Calculations on Zr5Ir3Au7 [Cmcm] with DFT (r2SCAN) yield a shear modulus μ of 62 GPa and an E of 167 GPa.

Calculations on Sr3SnSeS3 [Pm-3m] with DFT (r2SCAN) yield a shear modulus μ of 31 GPa and an E of 78 GPa.

Calculations on Cs2BaIn4B4N4 [P-6m2] with r2SCAN+rVV10 yield a shear modulus μ of 24 GPa and an E of 60 GPa.

Calculations on ScTa2S4 [P21/m] with DFT (r2SCAN) yield a shear modulus μ of 52 GPa and an E of 130 GPa.

Calculations on Ba3Al4Sb2Si4O22 [P-3] with DFT (r2SCAN) yield a shear modulus μ of 39 GPa and an E of 102 GPa.

Calculations on Ti2IrO6 [Pmma] with DFT (r2SCAN) yield a shear modulus μ of 107 GPa and an E of 281 GPa.

Calculations on Li10Ni9Ta4O24 [P1] with DFT (r2SCAN) yield a shear modulus μ of 87 GPa and an E of 217 GPa.

Calculations on Sc7C2O6 [R-3m] with DFT (r2SCAN) yield a shear modulus μ of 95 GPa and an E of 240 GPa.

With DFT (r2SCAN), we obtain for NiIn3 [I4/mmm] a shear modulus μ of 35 GPa and an E of 90 GPa.

With DFT (r2SCAN), we obtain for Tl2WO6 [P321] a shear modulus μ of 25 GPa and an E of 69 GPa.

With DFT (r2SCAN), we obtain for SrMg2Si2 [I4/mmm] a shear modulus μ of 43 GPa and an E of 104 GPa.

Calculations on Y3CuSb3 [P3m1] with DFT (r2SCAN) yield a shear modulus μ of 41 GPa and an E of 103 GPa.

Calculations on CrB-type YGe [Cmcm] with DFT (r2SCAN) yield a shear modulus μ of 60 GPa and an E of 145 GPa.

Calculations on AcAgO3 [Pnma] with DFT (r2SCAN) yield a shear modulus μ of 38 GPa and an E of 102 GPa.

Calculations on Cu2ZnGeO4 [P2/c] with DFT (r2SCAN) yield a shear modulus μ of 58 GPa and an E of 156 GPa.

With DFT (r2SCAN), we obtain for Ir2TaGa [I4/mmm] a shear modulus μ of 98 GPa and an E of 264 GPa.

Calculations on PaCo2Zn [P63/mmc] with DFT (r2SCAN) yield a shear modulus μ of 54 GPa and an E of 136 GPa.

Calculations on epsilon-InSe [P-6m2] with r2SCAN+rVV10 yield a shear modulus μ of 15 GPa and an E of 39 GPa.

Calculations on Hg4Ge23 [Pm-3n] with r2SCAN+rVV10 yield a shear modulus μ of 49 GPa and an E of 118 GPa.

Calculations on ZrAlSi [Cmcm] with DFT (r2SCAN) yield a shear modulus μ of 75 GPa and an E of 185 GPa.

Calculations on BaLa4Si3 [I4/mcm] with DFT (r2SCAN) yield a shear modulus μ of 26 GPa and an E of 67 GPa.

Calculations on ordered ZnBe4Se3.5S1.5 [P1] with r2SCAN+rVV10 yield a shear modulus μ of 53 GPa and an E of 131 GPa.

Calculations on RuP [P213] with DFT (r2SCAN) yield a shear modulus μ of 61 GPa and an E of 160 GPa.

Calculations on CsY12Bi9Te6 [P-31m] with r2SCAN+rVV10 yield a shear modulus μ of 12 GPa and an E of 30 GPa.